BaPd2BiAs (P21/m) | r2SCAN meta-GGA | hyperbolic bandwidth 0.00 eV | mean interband ε″ (800–2500 nm) 30